DFT results

1. Lu2HfSnS6 in Pmc21, No. 26: HSE06 theoretical least direct gap 1.11 eV
2. Lu8Si4O19(O2) in P1, No. 1: PBE0 formation energy -3.34 eV per atom
3. Cs6Li5AlAs2Te2Se2 in Pma2, No. 28, (001) face: r2SCAN+rVV10 semilocal electron affinity -0.10 eV, semilocal ionisation energy 1.53 eV
4. Mo4SiB4 in P-4m2, (001) surface: RPBE adsorption energy of whole O2 in RPBE -0.25 eV
5. HfAs2O7 in P21/c, No. 14: an optimally tuned hybrid (PBE-based, with a spin-orbit correction) theoretical excess of the least direct gap over the band gap, by the optimally tuned hybrid 0.00 eV
6. Co2RuO6 in R-3, No. 148: r2SCAN+rVV10 barrier to sliding 1.93 meV/Å²
7. Ti2V4N5 in Cmmm: r2SCAN volume 9.7 Å³ per atom
8. Mg4TiTaN6 in C2, No. 5, (10-1) face: r2SCAN surface energy 0.91 J/m²
9. Ti3Ir2C2 in R-3m, No. 166: r2SCAN net magnetic moment 0.00 μB per atom
10. WAl3 in C2/m, No. 12: r2SCAN volume 15.2 Å³ per atom
11. K3BiO3 in I-43m, No. 217: the study of doping limits (r2SCAN, against HSE06's band edges) n-type doping limit below the conduction-band bottom 0.41 eV
12. BaSrCdMoO6 in R-3: r2SCAN+rVV10 mean electron effective mass 3.82 electron masses
13. Sc3Co3Al2Te in P4/nmm: PBEsol bulk modulus 102 GPa
14. pyrochlore La2Zr2O7: HSE06, of the electrons alone, at long wavelengths birefringence 0.000, refractive index 2.045
15. ZrSiSe in P4/nmm: PBEsol formation energy -1.18 eV per atom
16. YNi2 in P6/mmm, No. 191, (11-22) face: r2SCAN adsorption energy of whole CH4 in r2SCAN -0.23 eV
17. RbY21Ni14Si14Cl14 in R-3, No. 148: r2SCAN+rVV10 elongation of the equilibrium shape 1, flatness of the equilibrium shape 10.61, share of the equilibrium shape on its main form of face 85 %, sphericity of the equilibrium shape 0.43
18. Y2CoOs3Si4 in P42/mcm, No. 132, neutral vacancy on the yttrium sublattice (VY): r2SCAN change of the net moment by a vacancy 0.00 μB
19. VSi2 in I4/mmm, No. 139: r2SCAN formation energy -0.38 eV per atom [experiment: VSi2 (hexagonal, P6222): formation enthalpy -125.6 kJ/mol]
20. CsPa3O2N4 in P-3m1, No. 164, (0001) face: r2SCAN work function 1.58 eV
21. Mn4CoAs4 in I4/m, No. 87: r2SCAN formation energy -0.37 eV per atom
22. Y3S4 in I4/mmm, No. 139: r2SCAN shear modulus 48 GPa, Young's modulus 121 GPa
23. NaLi2Ba3Lu2YO9 in C2221, No. 20, (110) face: r2SCAN+rVV10 (remark: about 1.3 eV less on a face of like energy) semilocal ionisation energy 3.24 eV, semilocal electron affinity -0.07 eV
24. Ca3Cd2As2Se2 in R-3m, No. 166: r2SCAN net magnetic moment 0.00 μB per atom